{"formula": "four-layer hexagonal barium ruthenium trioxide", "case": "Ca incorporated on the Ba sublattice (Ca_{Ba}) (site 1 of 2), 1 in 8", "xc": "r2SCAN", "average DOS within approximately ±0.4 eV of the Fermi level [states/eV per atom]": 0.593}